r2SCAN+rVV10 run on (101) surface of α-cristobalite SiO₂ with 4.9 Q³ silanols per nm², reaction O-SiH3* + iPrOH → O-SiH2(OiPr)* + H2 (co-reactant's ligand exchange; following O-H* + SiH3(NiPr2) → O-SiH3* + HNiPr2; the grafted Si is bonded to one O of the surface), 1.63 nm² surface cell (remark: this method missed its lab check on barriers; a higher saddle may lie on the way) finished: activation energy from the adsorbed state = 1.31 eV, transition state energy E_TS referenced to the non-interacting reactants = 0.39 eV, reverse barrier height measured from the adsorbed product state = 1.91 eV
rev-vdW-DF2//r2SCAN+rVV10 run on otherwise adsorbate-free Si(001)-(2×1) capped by one monolayer of Ge, reaction SiHCl2* → SiCl2* + H* (decomposition of an adsorbed fragment; the group's H moves to a surface Ge atom that is two bonds from its site) at the two atoms of one dimer (Ge-SiHCl2 and Ge-H), surface cell area 2.36 nm² (remark: not checked against measurements; a bare dimer is flat rather than buckled in some state; the reference surface relaxed to a lower form) finished: energy change of the reaction = 0.94 eV, reaction energy into the product at the optimal site identified = -0.13 eV
harmonic transition-state theory on optB88-vdW//rev-vdW-DF2 run on the reaction AlH3(N(CH3)3)* → AlH2(N(CH3)3)* + H* on Al/Co-terminated CoAl(110) precovered with 3.3 CH2CHCH2 per nm², 0.91 nm² cell (remark: the same calculation in rev-vdW-DF2 missed its lab check on clean surfaces' barriers; may be too fast, as any rise to the separated fragments isn't counted) finished: log₁₀ of the forward rate constant k_f (s⁻¹) at 200 °C = 10.4, log₁₀ of the forward rate constant k_f (s⁻¹) at 300 °C = 10.9, log₁₀ of the forward rate constant k_f (s⁻¹) at 400 °C = 11.3, common logarithm of the reaction probability per surface collision from the gas phase at 300 °C, layer blocking not included = 0.0
rev-vdW-DF2 run on TiBr₄/Al-terminated Al₃Ti(110) with an Br precoverage of 7.1 nm⁻², 1.4 nm² surface supercell (remark: the surface itself rearranges; the layer has a lower arrangement that the search missed; may include a further rebuilding of the surface) finished: intramolecular Ti–Br bond length of the adsorbed species = 2.33 Å
B3LYP-D4/C-PCM with 12 explicit outer waters run on aqueous [Bi(C2H8N2)2(H2O)4]³⁺, dodecahedral, singlet, ligand bound by 4 amine N; ligand, in any protonation state: ethylenediamine finished: average Bi–N(amine) bond length = 2.474 Å, mean bismuth–oxygen distance for inner-sphere water ligands = 2.774 Å, hydrogen-bond number N_HB (donor: solute, acceptor: outer waters) = 9, number of solute–outer water hydrogen bonds with the solute as acceptor = 3
r2SCAN run on CoSi [P213], free-standing 0.62 nm thick (110) film, 12 atomic layers, both faces Si-terminated and cut 0.58 Å above the next Co/Si layer, with 3.7 O atoms/nm² adsorbed in an ordered layer on the top face, 300 K, current along [001] (remark: not checked against measurements; magnetic here, unlike the bulk, perhaps spuriously; functionals differ widely on its moments) finished: ballistic conductance per unit width = 0.804 G₀/nm, ballistic conductance per unit cross-sectional area = 0.100 ×10¹⁵ S/m², ballistic conductance per unit area relative to bulk = 1.53, conductivity relative to bulk at the same constant relaxation time = 2.57, majority-spin ballistic conductance fraction G_maj/(G_maj + G_min) = 100 %, ballistic conductance ratio G/G_clean (same crystallographic direction) = 0.456
r2SCAN ΔSCF run on amorphous In-Zn oxide (In:Zn = 1:5), Zn atom (neighbours O at 1.85, 1.97, 2.05 and 2.29 Å; nearest metal Zn at 2.67 Å; 2.03 Å from the defect) at an O vacancy (charge +2; the missing O was bonded to 4 Zn; nearest metals Zn at 1.9 Å, Zn at 2.0 Å, Zn at 2.1 Å, Zn at 2.9 Å and Zn at 3.3 Å) (remark: not checked against measurements; a learned potential made the glass; without the cell's charged background, about 0.2 eV higher per unit of positive charge) finished: Zn 2p core-level binding energy shift relative to the Zn average in the defect-free film = 0.45 eV
r2SCAN+rVV10 run on polar orthorhombic Pca21 phase of HfO₂ with sulfur on 1.56% of the anion sites, σ = 0, Hf₃₂O₆₃S supercell finished: cell volume per cation = 33.38 Å^3, mean anion polar displacement (fluorite reference) = 0.300 Å
r2SCAN with half a core hole run on amorphous In-Zn oxide (In:Zn = 1:2), O atom (neighbours Zn at 1.95 Å (which has 4 O), In at 2.02 Å (5 O), In at 2.04 Å (4 O); 2.39 Å from the defect) at an O vacancy (charge +2; the missing O was bonded to 3 In and 1 Zn; nearest metals In at 2.3 Å, Zn at 2.5 Å, In at 2.7 Å, In at 3.2 Å and In at 3.3 Å) (remark: such values missed their lab check; a learned potential made the glass) finished: O K-edge onset energy relative to that of the same atom in the defect-free cell = 0.01 eV, shift of the intensity-weighted mean energy of the O K-edge absorption vs. the same atom with the defect absent = -0.14 eV
rev-vdW-DF2 run on reaction Cu(CH3N(CH3)CH2C(CH3)O)(dmap)* → Cu(dmap)* + CH3N(CH3)CH2C(CH3)O* on Al/Cu-terminated θ-CuAl2(101), dmap: 1-dimethylamino-2-propoxide finished: Cu-N bond length in the transition state (breaking bond) = 2.68 Å, imaginary frequency of the transition state (magnitude, rigid slab) = 55 cm^-1, total net Bader charge of the adsorbed species in the TS geometry = -2.11 e, ZPE correction to the forward barrier = -0.02 eV
r2SCAN with HSE06 band edges run on C-type La₂O₃, Zr-on-La substitution, 8a site, 6-fold coordinated by O, average neighbour distance 2.45 Å, with elemental reservoirs (remark: a lower state may be missing; not checked against measurements) finished: formation energy for E_F in the middle of the band gap = -0.68 eV, favored charge state for the Fermi level at the gap center = 1 e
HSE06 run on 4H-CSi, Ge-on-Si substitution neighboring a Mg-on-Si substitution, hk configuration on Si sites, total magnetic moment 3 μ_B for q = +1 and 2 μ_B for q = 0 (remark: the pair isn't bound at some charges; such energies were too low in their lab check) finished: vertical photoluminescence energy for electron capture at charge +1 = 2.49 eV, vertical photoionization energy for electron emission from charge state 0 = 3.09 eV, vertical absorption energy for exciting a valence band electron to the defect at charge +1 = 0.65 eV
HSE06 run on GaN, Ca-on-Ga substitution neighboring a Mn-on-Ga substitution, charge +1, spin 1, about Cs symmetry, nucleus: Ga with 4 N at 1.92 to 2.03 Å, 3.2 Å from the atom with the most spin, mean of 2 alike (remark: the isotropic part lacks core polarization) finished: gallium-69 hyperfine parameter along the principal axis of weakest coupling = 25.2 MHz, intermediate-magnitude principal value of the ⁶⁹Ga hyperfine tensor = 25.5 MHz, gallium-69 hyperfine parameter along the principal axis of strongest coupling = 31.0 MHz
ωB97X-D3(BJ) run on SiClI₃ + HI → SiI₄ + HCl protolysis transition state in the gas phase, singlet-state reaction finished: interatomic distance R(Si-Cl) of the cleaving bond = 2.32 Å, Mayer bond order of the breaking Si–Cl bond = 0.70, interatomic distance R(H-I) of the cleaving bond = 2.04 Å, Mayer bond order of the breaking H–I bond = 0.33, incipient Si–I bond distance = 2.75 Å, Mayer bond order of the forming Si-I bond = 0.71
r2SCAN+rVV10 run on a shorted capacitor of polar (Pca21) Hf0.5Zr0.5O2 (001) between Ti-ended TiN(111) electrodes, 8 cation planes thick, ordered alloy, rock-salt TiN strained to fit the film, single domain, polarization counted from cubic fluorite, with Ge in place of all the outermost cations at its top interface, polarized away from the top interface (remark: not checked against measurements; an interface reacted; the film became distorted at an interface) finished: zero-field OOP polarization of the mid-film geometry (ref. cubic fluorite) = 32.8 μC/cm², dielectric displacement at the film centre = 27.8 μC/cm², mid-film ε_⊥ (vs. bulk clamped to the film's in-plane lattice) = 0.5 %
HSE06 on r2SCAN+rVV10 geometries run on Ti/C co-substituted zinc-blende Al₀.₇₅Sc₀.₂₅N with cation-site Ti and anion-site C fractions of 8.33% and 8.33% respectively, fully relaxed, single Al₃₂Sc₁₂Ti₄C₄N₄₄ SQS (remark: this method missed its lab check) finished: calculated bandgap energy (counting any defect levels) = 3.1 eV
ωB97M-V//ωB97X-D3(BJ) run on gas-phase dissociation TiH(vinyl)3⁺ (rearranged) → Ti(vinyl)3 + H⁺ (remark: not checked against measurements; unsure, as CCSD(T) disagrees) finished: dissociation energy at 0 K = 10.23 eV
HSE06 run on ordered Hf₀.₅Zr₀.₅O₂ [Pc, no. 7], Ta-on-Hf substitution neighboring an Y-on-Hf substitution, ordered alloy, lowest-energy configuration for each charge state (remark: not checked against measurements) finished: relaxation volume of the defect with charge 0 = 3.4 Å^3, dE_f/dε for biaxial strain in the (001) plane, tension positive, q = 0 = -61 meV/%, formation energy change per unit tensile strain under [100] uniaxial stress, defect charge 0 = -20 meV/%
HSE06 + one-dimensional multiphonon theory run on AsGa, Cu-on-Ga substitution, net spin moment: 1 μB for charge -1, 0 μB for charge -2 (remark: from an extrapolated curve; other routes probably dominate; such values missed their lab check badly, and real capture can be far faster) finished: hole capture cross-section σ_p at room temperature via direct multiphonon emission, defect charge q = -2 before capture = 3.4e-19 cm², hole capture cross-section σ_p at 150 K via direct multiphonon emission, defect charge q = -2 before capture = 3.3e-21 cm², hole capture cross-section σ_p at 450 K via direct multiphonon emission, defect charge q = -2 before capture = 7.7e-18 cm², C_p (300 K, direct multiphonon capture, defect charge q = -2 before capture) = 5.3e-12 cm³/s, apparent activation energy E_σ for hole capture at charge -2, from the cross-section near 300 K = 0.20 eV
harmonic transition-state theory on optB88-vdW//rev-vdW-DF2 run on HfH(NH₂)F* → Hf(NH₂)F* + H* on Hf/N-terminated HfN(100) (remark: the same calculation in rev-vdW-DF2 missed its lab check on barriers) finished: log₁₀ of the forward rate constant k_f (s⁻¹) at 200 °C = 6.7, log₁₀ of the forward rate constant k_f (s⁻¹) at 300 °C = 7.9, log₁₀ of the forward rate constant k_f (s⁻¹) at 400 °C = 8.7, log10 k_b (s⁻¹ per site, unit coverages) at 300 °C = 9.5
a mean-field microkinetic model on optB88-vdW//rev-vdW-DF2 (worse than guessing on published processes) run on thermal ALD of NiSi on Ni/Si-terminated NiSi(111) from Ni(dmap)2, then Si2H6, doses: 10 Pa for 2 s then 100 Pa for 10 s, with 5 s purges, dmap: 1-dimethylamino-2-propoxide (remark: this model missed its lab check; the precursor already loosens a ligand as it lands; the model has no sink for the precursor's carbon, so any that stays limits growth; saturation is unsure, as dense layers rebuild the surface; no growth of NiSi, with solid SiO2 favoured; that may be false, as this functional puts deposition too far uphill) finished: net growth per cycle of silicon at a deposition temperature of 100 °C = 0.0058 atoms/nm²
r2SCAN run on In-Ga-Zn oxide (amorphous, 1:4:1 metal atomic ratio), Ga atom (bonded to 4 O; to 5 O without the defect; 3.23 Å from the defect) at interstitial H (charge -1; as H on metal; nearest metals Ga at 1.7 Å, Zn at 1.9 Å, Ga at 2.5 Å, Ga at 2.6 Å and Ga at 3.2 Å) (remark: such values missed their lab check; a learned potential made the glass; usually not the lowest form at this charge) finished: C_Q(⁷¹Ga) = 15.3 MHz, EFG asymmetry parameter η = 0.23
r2SCAN+rVV10 run on wurtzite ZnO with Sn on 2.08% of the cation sites and compensating vacancies on 2.08% of the cation sites, stress-free, one quasi-random Zn46SnO48 cell finished: cell volume per cation = 23.53 Å^3, c/a ratio = 1.600, mean wurtzite u value = 0.3865
transition-state theory on rev-vdW-DF2//r2SCAN+rVV10 run on otherwise Cl-covered Ge(001)-2×1, reaction Si3H8(g) → SiH(SiH3)2* + H* (dissociative adsorption) at the two atoms of one dimer (bare Ge and bare Ge), 2.56 nm² cell (remark: r2SCAN+rVV10 missed its lab check on barriers) finished: decadic logarithm of the rate per available site in 1/s, from the gas phase over the barrier, at 1 Torr and 300 °C = 1.6, decadic logarithm of the rate per available site in 1/s, from the gas phase over the barrier, at 1 Torr and 400 °C = 1.5, decadic logarithm of the rate per available site in 1/s, from the gas phase over the barrier, at 1 Torr and 500 °C = 1.4, lg(k/s⁻¹), adsorbed state → TS, at 300 °C = 7.4, lg(k/s⁻¹), adsorbed state → TS, at 400 °C = 8.2, lg(k/s⁻¹), adsorbed state → TS, at 500 °C = 8.8
r2SCAN-D4/SMD//B3LYP-D4 run on aqueous-phase oxidation of Ga(OH)₂(H₂O)-SbH₂ (a model cluster for GaSb) with Br₂ at the Ga-Sb bond, stepwise oxidative pathway, 1 M etchant, 3 added explicit waters (remark: this method missed its lab check; includes the metal's uptake of water; the metal may hold too few waters) finished: free energy of the first intermediate with respect to the isolated reactants, after oxidant splitting with the bond intact and no new non-aqua group on the metal, 25 °C = -173.5 kJ mol⁻¹, relative Gibbs free energy of intermediate 2 vs. separated reactants, target bond still intact, no new ligand other than water on the metal after oxidant cleavage, at 25 °C = -211.7 kJ mol⁻¹, relative free energy of the product complex (PC) at 25 °C, with the sum of the isolated reactants set to zero = -272.4 kJ mol⁻¹
r2SCAN-D4//ωB97X-D3(BJ) run on product complex of the gas-phase ligand exchange CoCl2 + Al(N(CH3)2)3 → Co(N(CH3)2)Cl + Al(N(CH3)2)2Cl, quartet PES (remark: not checked against measurements) finished: enthalpy relative to the separated reactants at 298 K = -240.8 kJ mol⁻¹
RPBE run on Pt impurity at the bcc-Mo Σ19(116)[11̄0] STGB, one impurity atom per 0.61 nm² (remark: the same calculation in r2SCAN missed its lab check) finished: energy change on moving the solute from a substitutional site in bulk Mo to the most stable segregation site = -1.54 eV
DD-r2SCAN run on AlAs, Si-on-Al substitution neighboring an Al vacancy, ground-state configuration in each charge state (remark: the spin is unsure; not checked against measurements) finished: relaxation volume of the defect with charge 0 = -11.7 Å^3, lowest (most negative or least positive) strain derivative of the formation energy among defect orientations, (001) biaxial tension, q = 0 = 20 meV/%, upper bound over defect orientations of the formation energy change per unit tensile biaxial strain in the (001) plane, defect charge 0 = 80 meV/%, rate of change of the formation energy with uniaxial-stress tensile strain along [110], q = 0, lowest value over orientations = -19 meV/%, highest slope of formation energy vs. tensile strain among defect orientations, uniaxial stress along [110], charge 0 = 46 meV/%
r2SCAN+rVV10 run on InSb, interstitial Co finished: distance between Co and its nearest neighbor Sb in the +1 charge state = 2.64 Å
r2SCAN run on Ga-Zn-O in the amorphous phase (Ga:Zn at. ratio 1:1), O atom (bonded to 2 Ga and 1 Zn; 1.60 Å from the defect) at an O vacancy (charge 0; the missing O was bonded to 3 Ga; nearest metals Ga at 1.5 Å, Ga at 1.9 Å, Ga at 2.1 Å, Zn at 3.2 Å and Zn at 3.6 Å) (remark: not checked against measurements; a learned potential made the glass; includes a lasting rearrangement of the glass; with the core hole its sign may differ) finished: initial-state O 1s core-level binding energy shift relative to the O average in the defect-free film = -0.16 eV, O 1s BE shift (initial state only, same atom, defective minus pristine) = -0.07 eV
HSE06 on r2SCAN geometries run on In-Zn-O in the amorphous phase (In:Zn at. ratio 1:3), O atom (bonded to 1 In and 3 Zn; 3.39 Å from the defect) at an O vacancy holding one H (charge -1; as H on metal; the missing O was bonded to 1 In and 3 Zn; nearest metals Zn at 1.9 Å, Zn at 2.0 Å, Zn at 2.1 Å, In at 2.2 Å and Zn at 3.1 Å) (remark: such values missed their lab check; a learned potential made the glass; it may ionize in a larger cell; metals trap two of the electrons, and in HSE06 such forms are almost never as stable as charge +1; the sign means little, as η is near 1) finished: ¹⁷O QCC (C_Q) = -2.11 MHz
r2SCAN on r2SCAN+rVV10 geometries run on clean (111) surface of copper, surface Cu atom (bonded to 9 Cu, and to N of the adsorbate; 0.2 Å above the adsorbate-free surface's top heavy atom; one of 2 alike) beside the adsorbed product of the step SiH3(NiPr2) → SiH3* + NiPr2*, θ = 1.14 nm⁻² (remark: the product may have lower forms) finished: atoms-in-molecules (AIM) charge on Cu in the ground state = 0.19 e, Bader charge on core-ionised Cu, counting the hole's positive charge = 0.68 e